Computed values

Q: What does ωB97M-V/C-PCM//B3LYP-D4 give for HF2⁻-mediated Si–N bond breaking in the SiF3-N(SiH3)2 cluster model of silicon nitride in water (4 further explicit waters, etchant at 1 mol/L, associative path) (remark: this method missed its lab check; the change with temperature is unreliable; ωB97M-V's Si-N barriers are far below those from measured etch rates)?
A: The log₁₀(k_TST/s⁻¹) per bond (80 °C, [etchant] = 1 M) is 7.0.